Calculated properties

| crystal | space group | system | functional | remark | result |
|---|---|---|---|---|---|
| bare Ge(111)-(2×2) surface with adatoms | - | reaction GeH3SiH3(g) → GeH2SiH3* + H* (dissociative adsorption; GeH2SiH3 goes to the Ge rest atom and H to the Ge adatom) at an adatom and the nearest rest atom (bare Ge and bare Ge), slab model with a 1.66 nm² lateral cell | transition-state theory on HSE06-D3(BJ)//r2SCAN+rVV10 | r2SCAN+rVV10 missed its lab check on barriers; a lower path may exist | log10(rate/s⁻¹) per free site from the gas at 1 Torr, 300 °C -0.1; log10(rate/s⁻¹) per free site from the gas at 1 Torr, 400 °C 0.1; log10(rate/s⁻¹) per free site from the gas at 1 Torr, 500 °C 0.2; log10 of the rate constant in s⁻¹ from the adsorbed state at 300 °C 5.7; log10 of the rate constant in s⁻¹ from the adsorbed state at 400 °C 6.5; log10 of the rate constant in s⁻¹ from the adsorbed state at 500 °C 7.1 |
| surface reaction Ti(CH3)Cl3* + SiCl3* → Ti(CH3)Cl2* + SiCl4* on the mixed Si/Ti-terminated C54-TiSi2(131) surface (axes a < b < c) | - | - | harmonic transition-state theory on RPBE//rev-vdW-DF2 | the saddle has no imaginary mode on a rigid slab | log10 of the forward rate constant in s⁻¹ at 200 °C, per site at unit coverages -4.0; log10 of the forward rate constant in s⁻¹ at 300 °C, per site at unit coverages -0.9; log10 of the forward rate constant in s⁻¹ at 400 °C, per site at unit coverages 1.3; log10 k_b (s⁻¹ per site, unit coverages) at 300 °C 6.9 |
| isolated W adatom on Ta(110) under 3% biaxial compressive strain | - | - | r2SCAN+rVV10 | - | shortest distance to an Ta atom at the most stable adsorption site 2.49 Å; height above the topmost atom of the clean surface at the most stable adsorption site 1.70 Å; Bader charge q in the most favorable site -0.63 e; absolute Hirshfeld spin moment of the adatom at its most stable site 0.00 μ_B |
| aqueous cleavage of the Si-Si bond of SiH3-SiH3 (a cluster model of silicon) by water | - | no additional explicit H2O molecules, 1 mol/L etchant, direct route without an adduct | DLPNO-CCSD(T)/CBS//B3LYP-D4 plus ωB97M-V/SMD solvation | this method missed its lab check | ΔG(TS) relative to separated reactants (Si–O formation, Si–Si scission, H transfer, 25 °C) 186.3 kJ mol⁻¹; Gibbs free energy of the product complex relative to the separated reactants at 25 °C -52.9 kJ mol⁻¹ |
| monoclinic hafnium(IV) oxide | P21/c | Cu–N defect pair (Cu_i–N_O), charge +1, spin 1/2, on the O site with 3 Hf at a mean 2.08 Å, about C1 symmetry, nucleus: Hf with 6 O at 2.05 to 2.23 Å and 1 N at 2.14 Å, 2.9 Å from the atom with the most spin | r2SCAN on HSE06 geometries | hardly checked against measurements for such a metal; the isotropic part lacks core polarization | isotropic hyperfine coupling constant of ¹⁷⁷Hf -6.93 MHz; axial part (A∥ − A_iso)/2 of the ¹⁷⁷Hf hyperfine tensor -0.16 MHz |
| a-InGaZnO (In:Ga:Zn = 1:4:1) | - | Zn atom (bonded to 5 O; 2.18 Å from the defect) at an O vacancy holding two H (charge +2; as one H on metal and a hydroxyl; the missing O was bonded to 1 In, 1 Ga and 1 Zn; nearest metals Ga at 2.0 Å, In at 2.2 Å, Zn at 2.2 Å, Ga at 3.2 Å and Ga at 3.8 Å) | LAK on r2SCAN geometries | such values missed their lab check; a learned potential made the glass | nuclear quadrupole coupling constant C_Q of ⁶⁷Zn 20.1 MHz |
| 3.12 cat.% Mg-doped tetragonal HfO2 (P42/nmc) with 1.56% compensating plus 1.56% uncompensated vacancies on the O sites | - | fully relaxed Hf31MgO62 supercell, one special quasi-random structure | HSE06 on r2SCAN+rVV10 geometries | not checked against measurements; the tetragonal cell is distorted, and is tetragonal only on average | calculated band gap E_g (counting any defect levels) 2.46 eV |
| gas-phase ion-pair formation e⁻ + TeCl(OSiMe3) → TeCl⁻ + OSiMe3⁺ (rearranged) + e⁻ | - | - | PBE0-D3(BJ)//ωB97X-D3(BJ) | not checked against measurements | thermochemical threshold at 0 K 6.51 eV |
| H3O⁺-assisted hydrolysis of SnF3–OSn(OH)3 (a cluster mimicking SnO2) at the Sn–O bond in water | - | 3 extra explicit H2O, [etchant] = 1 M, hydrolysis pathway | PBE0-D3(BJ)/SMD//B3LYP-D4 | this method missed its lab check; the metal has fewer neighbors than in many solids, so may react far more easily than its film; the metal may hold too few waters; ωB97M-V's barriers on metals are below measured ones; forms with a further bridge, which can be much lower, were left out | Gibbs free energy of activation ΔG‡ at 25 °C for the greatest climb from the reactants or any previously reached minimum 59.7 kJ mol⁻¹; log10 of the Eyring rate constant per bond (s⁻¹) at 25 °C and 1 M etchant 2.3 |
| the first intermediate in the aqueous cleavage of the Si-N bond of Si(NH2)2(OH)-NHSiH3 (a cluster model of silicon nitride) by acid hydrolysis with H3O⁺ | - | 2 further explicit waters, etchant at 1 mol/L, associative path; at this point: adduct | ωB97M-V/SMD//B3LYP-D4 | - | Si-N WBO (bond to leaving group) 0.77; partial charge on the central Si from IAO population analysis 1.78 e; intrinsic atomic orbital (IAO) charge of the departing nitrogen -1.19 e |
| HCl-dosed β-Si3N4(10-10) with 4.5 nm⁻² NH2 and 4.5 nm⁻² NH, at HCl coverage 6.0 nm⁻² | - | periodic surface cell, 1.32 nm² in area | r2SCAN+rVV10 | - | mean Bader charge before modification of surface Si bonded to 1 Cl of the added atoms 3.21 e; mean net atomic charge (Bader) after modification, surface Si with 1 added Cl neighbors 3.17 e; mean interatomic distance, prior to modification, along the Si–N back bonds that stay intact, for surface Si binding 1 added Cl 1.733 Å; average length of the unbroken Si–N back bonds after surface modification, for surface Si atoms with 1 added Cl attached 1.709 Å |
| polar orthorhombic (Pca21) ZrO2 with Y on 9.38% of the cation sites and V on 9.38% of the cation sites | - | stress-free, one quasi-random Zr26Y3V3O64 cell, uniform polarization reversal through the tetragonal structure | HSE06 on r2SCAN+rVV10 geometries | the polar phase is strongly distorted | calculated band gap E_g (at the transition state) 3.70 eV |
| Ru(0001), with a quarter layer of O in hcp hollows (2×2) | - | band of the symmetric C-H stretch of CH3 bonded to In (2 modes per cell) at the reacting site after the step InMe3 → InMe2* + Me*, 1.0 nm² cell | rev-vdW-DF2 | the product may have lower forms | avg. bond length (stretching bonds) 1.100 Å |
| copper | Fm-3m | random substitution of copper by sulfur, 2.9 for every 100 atomic sites of the perfect crystal | DFT (PBEsol) | - | density 9.13 g/cc; volume dilatation referred to a perfect lattice of as many sites (uncertain by no less than 0.5 percentage points) 1.1 % |
| single Pt atom adsorbed at an A-type, square-microfaceted step of Pd(111) | - | - | r2SCAN+rVV10 | the adatom is metastable, as it's lower once it enters or rearranges the surface; the slab's magnetism may be an artefact | energy at the lower step edge relative to the terrace -1.088 eV |
| O-doped AlAs (F-43m, 6.8×10²⁰ cm⁻³, 3.12% of As sites substituted) | - | neutral dopant in a 3m configuration, repeated periodically, cell clamped at the dopant-free r2SCAN lattice, SO coupling ignored | r2SCAN meta-GGA | not checked against measurements | calculated average position of the spin-majority impurity-derived gap band with respect to the valence band top 0.95 eV; calculated lower edge of the spin-up (majority) impurity band in the bandgap relative to E_V 0.70 eV; calculated majority-spin in-gap impurity band maximum above the valence band edge 1.02 eV; filling fraction of the dopant-induced majority-spin band in the gap 100 %; weight of the majority-spin in-gap impurity states on the O site 12 %; contribution of the atoms neighboring O to the majority-spin in-gap impurity band 35 % |